Computed values

crystal & space group & case & theory & result \\
\hline
Zn2SnGeP4 & I-4 & +3.6% shear strain between [100] and [001] & PET-OMat-S+D3(BJ) (machine-learned potential) & energy difference ΔE with respect to the unstrained lattice 5.202 meV per atom; shear stress 2.177 GPa \\
Bi$_2$O$_2$Te & I4/mmm & uniaxial strain ε = +3% along [001] & PET-MAD-S 1.6 (machine-learned potential) & energy difference ΔE with respect to the unstrained lattice 4.684 meV per atom; tension-positive uniaxial stress 2.470 GPa \\
Pb3CdSe4 & C2/m & -0.75% biaxial strain in the (010) plane & GGA-PBEsol & energy difference ΔE with respect to the unstrained lattice 0.862 meV per atom; average in-plane stress (tensile positive) -0.693 GPa \\
NbRhGe & F$\bar{4}$3m & uniaxial strain ε = +1% along [110] & r²SCAN & energy difference ΔE with respect to the unstrained lattice 1.111 meV per atom; tension-positive uniaxial stress 2.148 GPa \\
Rb$_2$PdAsP & P2$_1$/m & (001) plane strained biaxially by +1.2% & PET-MAD-S 1.6 (machine-learned potential) & energy difference ΔE with respect to the unstrained lattice 0.647 meV per atom; average in-plane stress (tensile positive) 0.307 GPa \\
In$_3$Al$_2$AsSb$_4$ & R3m & (0001) plane strained biaxially by -1% & r²SCAN & energy difference ΔE with respect to the unstrained lattice 2.154 meV per atom; average in-plane stress (tensile positive) -1.114 GPa \\
YWN$_3$ & Pm & +2.4% biaxial (001) strain at constant perpendicular cell length & GGA-PBEsol & energy difference ΔE with respect to the unstrained lattice 15.98 meV per atom; average in-plane stress (tensile positive) 6.805 GPa \\
Hf2CN4 & P-3m1 & +2% uniaxial strain along [0001], other dimensions held & PET-OMat-S (machine-learned potential) & energy difference ΔE with respect to the unstrained lattice 4.909 meV per atom; tension-positive uniaxial stress 6.191 GPa \\